We ran r2SCAN on Cd$_{4}$SSe$_{3}$ (No. 38) and found that its highest phonon frequency at q = 0 for the cell used in the calculation is 267.2 cm-1 and its alloy formation enthalpy from the P42/mnm parent compounds CdS and CdSe is 4.281 meV atom⁻¹. We ran PBEsol on Cd$_{3}$HgTe$_{4}$ (No. 25) and found that its formation energy per atom is -0.3 eV per atom. We ran r2SCAN+rVV10 on CrPb$_{3}$SeTe$_{3}$ (No. 160) and found that its DOS near E$_{F}$ (about ±0.2 eV) is 0.423 states/eV per atom, its spin polarization near the Fermi level is 99.93 % and its maximum local spin moment is 3.967 Bohr magnetons. We ran LDA on PdSbSr (No. 187) (+3% uniaxial strain along [1-100], other dimensions held) (remark: doubtful) and found that its strain energy is 9.899 meV atom⁻¹. We ran GAM on ScPtCoIn (F-43m) and found that its volume per atom is 17 Å³ per atom. When GeMn$_{2}$ (No. 194) (+1% biaxial strain in the (0001) plane) is calculated with WC, the magnetization M is 1.8 μ_B/atom. We ran r2SCAN+D3(BJ) on BaF$_{6}$Ti (No. 166) (+2.4% uniaxial strain along [11-20]) and found that its frequency of the lowest Γ-point optical mode (negative values denote imaginary frequencies) is -34.58 cm-1, its average high-frequency dielectric constant is 2.525 and its static refractive index n(0) averaged over directions is 1.589. We ran WC on V2Co3Ni (Cmmm) and found that its volume per atom is 11 Å³ per atom.